Computed values

Crystal & Case & Method & Remark & log10 kr (s⁻¹, ZPE-corrected, T = 125 °C) & log10 kr (s⁻¹, ZPE-corrected, T = 400 °C) \\
\hline
regular O atom near the a-Al2O3/a-InGaZn4O7 interface & 0.7 Å into the amorphous Al2O3 from interface 1, total charge +1, reaction: O-H → H on another O, sought towards the channel's middle & HISS + transition-state theory with a kT/h prefactor & one path at one site in one model; not checked against measurements & 10.8 & 11.9 \\
regular O atom near the interface between a-Al2O3 and the bixbyite-structure In2O3(001) beneath it & 0.0 Å into the amorphous Al2O3 from interface 2, total charge +1, reaction: O-H → H on another O, sought towards the channel's middle & HSE06 + transition-state theory with a kT/h prefactor & one path at one site in one model; the products have a lower arrangement; not checked against measurements & 2.2 & 6.8 \\